{"formula": "L12 Pt3In", "sg": "Pm-3m", "case": "(311) surface, 3.6 Å film", "xc": "DFT-r2SCAN", "vacuum work function [eV]": 4.8}
{"formula": "TaVMo (1 0 0)", "sg": "P4/nmm", "case": "4.7 Å film", "xc": "DFT-PBEsol", "vacuum work function [eV]": 3.8}
{"formula": "TaTi2Sn2Se10", "sg": "C2/m", "case": "sheet, 2 layers", "xc": "MS-PBEl", "vacuum work function [eV]": 5.3}
{"formula": "Zr2TiTe6", "sg": "C2/m", "case": "2D sheet, 1 layer", "xc": "rVV10", "vacuum work function [eV]": 5.0}
{"formula": "Ag2SiTe3 (0 1 0)", "sg": "Imm2", "case": "6.5 Å film", "xc": "mBEEF", "vacuum work function [eV]": 4.9}
{"formula": "V3C (0 1 0)", "sg": "Pnma", "case": "9.8 Å film", "xc": "DFT-r2SCAN", "vacuum work function [eV]": 4.0}
{"formula": "Y6C2PS3 (0 1 0)", "sg": "C2/m", "case": "11.3 Å film", "xc": "r2SCAN+SOC", "vacuum work function [eV]": 2.2}
{"formula": "V4Pd (1 0 0)", "sg": "Fmmm", "case": "7.7 Å film", "xc": "DFT-PBEsol", "vacuum work function [eV]": 4.0}
{"formula": "CaMgCu (1 0 0)", "sg": "Pbcm", "case": "11.4 Å film", "xc": "DFT-r2SCAN", "vacuum work function [eV]": 2.8}
{"formula": "YRhZn (10-10)", "sg": "P-62m", "case": "12.2 Å film", "xc": "MS-PBEl", "vacuum work function [eV]": 2.9}
{"formula": "Mg3Hf2TaN6 (1 0 0)", "sg": "C2/m", "case": "19.9 Å film", "xc": "v2-sregTM", "vacuum work function [eV]": 2.3}
{"formula": "Sc3AgAl3Ge2", "sg": "P-62m", "case": "(10-10) surface, 17.5 Å film", "xc": "vdW-DF3-opt2", "vacuum work function [eV]": 3.5}